First-principles data

[HSE12s] SnSc3O [#221]: density of states within about 0.4 eV of the Fermi level = 0.828 states/eV per atom
[r2SCAN+SOC] MoZrN2 [#174]: density of states within about 0.4 eV of the Fermi level = 0.197 states/eV per atom
[PBEsol] Pd5Pt3Si4 [I-42m]: density of states within about 0.4 eV of the Fermi level = 0.363 states/eV per atom, shear modulus (Hill average) = 55.04 GPa, Young's modulus (Hill average) = 151.2 GPa, highest zone-centre vibration of the computed cell = 405.7 cm⁻¹, energy of mixing from Pt2Si and Pd2Si in the I4/mmm structure = -16.26 meV/atom, Poisson's ratio (Hill average) = 0.374
[PBEsol] Mn4Ca2N2AsP [#38] (remark: not the ground state): density of states within about 0.4 eV of the Fermi level = 0.681 states/eV per atom, spin polarisation near the Fermi level = -19.26 %, shear modulus (Hill average) = 79.29 GPa, Young's modulus (Hill average) = 204.3 GPa, highest zone-centre vibration of the computed cell = 745.4 cm⁻¹, largest spin moment on one atom = 1.053 μB